We ran LDA on ordered Si2Se0.5S0.5 [P-1, No. 2] (remark: doubtful: it includes the strain energy of another functional's geometry) and found that its E_mix (ref. Si2Se and Si2S, both Cmcm) is -1.978 meV per atom.